First-principles data

r²SCAN+rVV10 run on N2H4 adsorption complex on clean W(110), coverage 0.88 per nm², intact finished: shortest bond from adsorbate N to surface W = 2.28 Å, largest change in N-N bond length on adsorption = 0.030 Å, largest change in N-H bond length on adsorption = 0.009 Å